Calculated properties

r²SCAN predicts that orthorhombic IrCo$_2$RuSi$_4$ in Pmmm has a first-shell Si bond distance (max.) of 2.708 Å.
SevenNet-0 (machine-learned potential) gives tetragonal LaBiAl$_2$O$_6$ in P4/mmm a volume per atom of 10.9 Å^3/atom.
r²SCAN gives Na2ZnBr4 in Cmmm a m$_e$* of 0.41 m₀.
LDA predicts that hexagonal lutetium monotelluride in P$\bar{6}$m2 (fixed HfTe cell) has a mean density of states in a window of roughly ±0.2 eV centred on E$_F$ of 0.902 states/eV per atom and an average Fermi velocity of 3.963 10⁵ m/s.
SevenNet-0 (machine-learned potential) gives tetragonal Ta$_2$Ru$_4$NiIr in P4/mmm a formation enthalpy of -0.28 eV atom⁻¹.
PET-OMAD-S (machine-learned potential) predicts that tetragonal Ba$_2$Li$_3$Se$_2$Te$_2$ in I4/mmm has a lowest ω$_{opt}$(Γ) (< 0 if imaginary) of -241.3 cm⁻¹.
M05-2X gives monoclinic Na$_2$GaI$_3$ in C2/m (ordered variant in C2/m) a computed E$_{gap}$ of 5.88 eV.
HSE06 gives rhombohedral PoSe$_2$ in R$\bar{3}$m (+3% strain along [1$\bar{1}$00], no Poisson relaxation) a computed E$_{gap}$ of 0.75 eV.
rVV10 gives rhombohedral lanthanum(III) bromide in R$\bar{3}$ a K$_0$ of 10 GPa.
r²SCAN predicts that CuAg5 in Cmmm (-3% biaxial strain in the (001) plane) has a volume per atom of 16.1 Å^3/atom.
PBEsol gives orthorhombic MnGe$_2$SSe$_2$ in Imm2 a volume per atom of 19.8 Å^3/atom.
RPA@r²SCAN gives tetragonal Zr$_2$WAl in P4/mmm a formation enthalpy of -0.19 eV atom⁻¹.
PET-OMat-S (machine-learned potential) gives monoclinic PdCr$_2$Te$_4$ in C2/m (remark: not the ground state) a formation enthalpy of -0.25 eV atom⁻¹.
r²SCANh predicts that monoclinic Ca$_4$MgCdP$_2$As$_2$ in Cm (-0.5% biaxial strain parallel to (001)) has a computed direct gap E$_g$,dir of 2.273 eV.
r²SCAN+SOC gives trigonal Hf$_3$ZrBi$_2$As$_2$ in P3m1 a mean density of states in a window of roughly ±0.2 eV centred on E$_F$ of 0.227 states/eV per atom.
r²SCAN predicts that quaternary Heusler MnFeCoGa (+0.75% biaxial strain parallel to (001)) has a density ρ of 8.338 g/cm3, a mean NN distance of 2.493 Å, a shortest Mn nearest-neighbour distance of 2.493 Å, a first-shell Mn bond distance (max.) of 2.493 Å and a lattice strain perpendicular to the (001) planes of -2.461 %.
r²SCAN gives HfZrAg8 in C2/m (+1.2% uniaxial strain along [100]) a first-shell Zr bond distance (max.) of 2.990 Å and a mean transverse strain ε$_{trans}$ of -0.450 %.
MACE-MPA-0+D3(BJ) (machine-learned potential) gives rhombohedral In$_6$AlP$_5$Sb$_2$ in R3m (+2.4% biaxial strain parallel to (0001)) a volume per atom of 28.0 Å^3/atom.
HSE06+D3(BJ) predicts that orthorhombic C$_2$Cl$_4$N$_3$P in Cmcm (under 2 GPa) has a computed direct gap E$_g$,dir of 4.704 eV.
PBEsol gives cubic CoNi$_5$S$_8$ in F$\bar{4}$3m a volume per atom of 14.2 Å^3/atom.
SCAN+rVV10 gives trigonal In$_2$Al$_6$As$_7$Bi in P3m1 a mean density of states in a window of roughly ±0.4 eV centred on E$_F$ of 0.132 states/eV per atom.
MS-B86bl predicts that cubic Cs$_2$RbCrF$_6$ in Fm$\bar{3}$m has a net magnetic moment μ of 0.30 μ_B/atom.
RPA@r²SCAN predicts that Mo2Co3Al in Cmmm has a formation enthalpy of -0.01 eV atom⁻¹.
r²SCAN predicts that hexagonal LaPdP in P6$_3$/mmc has a formation enthalpy of -1.45 eV atom⁻¹.